DFT results

Formula & Space group & Case & Functional & Remark & Result \\
\hline
amorphous Ga-Zn oxide (Ga:Zn = 5:1) & - & O atom (bonded to 3 Ga; 3.33 Å from the defect) at interstitial H (charge -1; as H on metal; nearest metals Zn at 1.7 Å, Ga at 1.7 Å, Zn at 3.1 Å, Ga at 3.2 Å and Zn at 3.2 Å) & LAK on r2SCAN geometries & such values missed their lab check; a learned potential made the glass; usually not the lowest form at this charge; includes a lasting rearrangement of the glass & C_Q(¹⁷O) 5.79 MHz \\
reaction NH* → H* + N* on Mo/Si-terminated tetragonal MoSi2(110) & - & - & harmonic transition-state theory on RPBE//rev-vdW-DF2 & - & log10 of the forward rate constant in s⁻¹ at 200 °C -0.8; log10 of the forward rate constant in s⁻¹ at 300 °C 1.6; log10 of the forward rate constant in s⁻¹ at 400 °C 3.3; common logarithm of the rate constant of the back reaction in s⁻¹ per site, at 300 °C and unit coverages 2.1 \\
diamond cubic Si & Fd-3m & interstitial H next to interstitial O, charge 0, spin 1/2, about Cs symmetry, nucleus: Si with 1 O at 1.65 Å and 3 Si at 2.33 to 2.35 Å, 4.47 Å from the atom with the most spin & PBEsol on HSE06 geometries & this charge is never the stable one; probably depends on the cell's size & Voronoi spin population of the atom 0.011 electrons \\
F atom elimination from MoO$_2$F$_2$ upon gas-phase electron capture to leave the MoO$_2$F⁻ anion & - & - & B2GP-PLYP-D3(BJ)//ωB97X-D3(BJ) & not checked against measurements & thermochemical threshold at 0 K 3.54 eV \\